First-principles data

Within r2SCAN+rVV10, the band of the Hf-O stretch of O bonded to C and Hf (the lower in wavenumber of 2 such; one mode per cell) at the reacting site after the step O-H* + Hf(OEt)4 → O-Hf(OEt)3* + EtOH on OH-terminated α-cristobalite SiO2(101) with 4.9 single Si-OH groups per nm² (cell covering 1.6 square nanometres) (remark: not checked against measurements; the product may have lower forms) is found to have an IR band intensity per simulation cell (electric field along the surface normal) of 12 km/mol.